PBEsol predicts that iron(III) tantalate (F222) has a lattice constant a of 5.434 Å, a lattice constant b of 5.435 Å, a lattice constant c of 9.914 Å, a density of 6.823 g/cm³, a mean distance to the nearest neighbour of 1.968 Å and a shortest distance from Fe to its first shell of neighbours of 1.979 Å. r²SCAN gives Ag6AsPS6 (R3) (+1.2% uniaxial strain along [0001]) a lattice constant a of 10.55 Å, a lattice constant c of 9.358 Å, a density of 5.219 g/cm³, a mean distance to the nearest neighbour of 2.307 Å, a shortest distance from As to its first shell of neighbours of 2.282 Å and a longest distance from As to its first shell of neighbours of 2.282 Å. PBEsol gives a two-dimensional crystal of ordered Hf0.5Zr0.5O2 a lattice constant a of 3.228 Å, a lattice constant b of 5.593 Å, a mean distance to the nearest neighbour of 2.089 Å, a height between the outermost atoms of 1.920 Å, a shortest distance from O to its first shell of neighbours of 2.083 Å and a longest distance from O to its first shell of neighbours of 2.110 Å. PBE gives CrPtO2 (C2/m) (-1.5% uniaxial strain along [001]) a lattice constant a of 4.970 Å, a lattice constant b of 2.977 Å, a lattice constant c of 6.258 Å, a density of 10.30 g/cm³, a mean distance to the nearest neighbour of 1.985 Å and a shortest distance from Cr to its first shell of neighbours of 1.976 Å.